GeH4 adsorption complex on clean Mo(110), coverage 0.89 per nm², reacted: split into GeH (on Mo) and 3 × H (on Mo), 3 Ge-H bonds opened | vdW-DF2 | shortest bond from adsorbate Ge to surface Mo 2.58 Å